Calculated properties

Formula; Space group; Theory; Result
K3B3O4(OH)4·2H2O; Cmc21; r²SCAN; "C11 73.1 GPa; C12 29.8 GPa; C13 27.9 GPa; C22 65.3 GPa; C23 18.5 GPa; C33 54.0 GPa"
C22H15Cl2O6P; P1, #1; r²SCAN+rVV10; "C24 1.3 GPa; C25 -0.2 GPa; C26 2.5 GPa; C34 3.3 GPa; C35 -3.8 GPa; C36 1.7 GPa"
barium magnesium carbonate; R-3, #148; r²SCAN; "C11 199 GPa; C12 66.9 GPa; C13 45.0 GPa; C33 73.7 GPa; C44 20.6 GPa; C14 11.1 GPa"
BaPdGeSi2; I4mm, #107; r²SCAN; "C11 132 GPa; C12 57.9 GPa; C13 48.5 GPa; C33 114 GPa; C44 52.0 GPa; C66 43.0 GPa"
Ti3CP; Cmcm, #63; r²SCAN; "C11 360 GPa; C12 108 GPa; C13 103 GPa; C22 257 GPa; C23 137 GPa; C33 375 GPa"
Ta3Rh3Pd2; Pmmm; r²SCAN; "C11 377 GPa; C12 198 GPa; C13 186 GPa; C22 328 GPa; C23 220 GPa; C33 329 GPa"
Mg15In4Sn; P4/mmm, #123; r²SCAN; "C11 76.0 GPa; C12 30.7 GPa; C13 29.7 GPa; C33 77.3 GPa; C44 23.9 GPa; C66 24.9 GPa"
As2Te2O9; Cc, #9; r²SCAN; "C44 36.3 GPa; C55 36.6 GPa; C66 35.9 GPa; C15 -16.0 GPa; C25 -3.5 GPa; C35 -2.9 GPa"
TaMoPt2; Pmm2, #25; r²SCAN; "C11 531 GPa; C12 148 GPa; C13 161 GPa; C22 543 GPa; C23 176 GPa; C33 481 GPa"
KHoBeF6; P21/m, #11; r²SCAN; C46 -3.9 GPa
Zr3Pd4Bi4; Pm, #6; r²SCAN; "C44 30.4 GPa; C55 32.5 GPa; C66 36.1 GPa; C15 -1.2 GPa; C25 -16.8 GPa; C35 9.6 GPa"
TaNi2S3; P21/m, #11; r²SCAN+rVV10; C46 27.6 GPa